Compound & Symmetry & Case & Method & Lowest ω$_{opt}$(Γ) (< 0 if imaginary) [cm⁻¹] \\
\hline
L12 NbIr$_{3}$ & - & +2.25% biaxial strain in the (001) plane & PBEsol & 119.8 \\
ZnHg2Cu3 & P-3m1 & - & r2SCAN & 53.03 \\